DFT results

At the transition-state theory on optB88-vdW//r2SCAN+rVV10 level, the reaction HfCp(NMe2)3 → C11H22HfN3* + H* (by C-H scission; HfCp(NMe2)3 = (cyclopentadienyl)tris(dimethylamido)hafnium) at a full inhibitor layer of 1-octanethiol (bound by OctSH → C8H17S* + ½ H2; 6.1 per nm²) on pristine W(110) (1.48 nm² periodic slab, gas held at 10 Pa) (remark: not checked against measurements; from a constrained structure, not a true saddle; the inhibitors move aside, over an unknown barrier; with estimated vibrations) shows a base-10 logarithm of the unimolecular rate constant from the adsorbed state in s⁻¹ at 250 °C of -128.7.